DFT results

formula & system & theory & remark & ΔG$_{ads}$ (harmonic approximation, 200 °C, 10 Pa) [eV] & ΔG$_{ads}$ (harmonic approximation, 300 °C, 10 Pa) [eV] & ΔG$_{ads}$ (harmonic approximation, 400 °C, 10 Pa) [eV] \\
\hline
adsorbed MoOI$_{2}$ on silicon-terminated MoSi$_{2}$(10$\bar{1}$1) (hexagonal polymorph) & - & rev-vdW-DF2 & this method missed its lab check on binding energies & -3.15 & -2.84 & -2.53 \\
MoOI$_{3}$ adsorbed on the Mo(321) surface & - & rev-vdW-DF2 & this method missed its lab check on binding energies; a pose with a barely broken bond is lower; some starts fell apart, so it may be short-lived & -5.95 & -5.63 & -5.32 \\
Ru(C6H6)(chd) adsorbed on Ru(10-15) & chd: 1,3-cyclohexadiene & RPBE//rev-vdW-DF2 & the same calculation in rev-vdW-DF2 missed its lab check on binding energies; some starts fell apart, so it may be short-lived & 0.28 & 0.58 & 0.87 \\